Compound, Space group, Case, Method, "Nearest-neighbour Nb–P distance, charge state -1 [Å]", Niobium displacement from the lattice site in the -1 charge state [Å]
InAl3P4, P-43m, "Nb on In's site, an ordered alloy", DFT-HSE06, 2.48, 0.06